formula, symmetry, functional, remark, enthalpy of mixing ΔH_mix from the P4/mmm end members KHg4Bi3 and KHg4As3 [meV atom⁻¹]
KHg4Bi2As, P4/mmm, hybrid DFT (HSE06), doubtful: it includes the strain energy of another functional's geometry, 35.84
KHg4BiAs2, P4mm, DFT (r2SCAN), doubtful: the cell and its end members may not have kept one structure, 24.55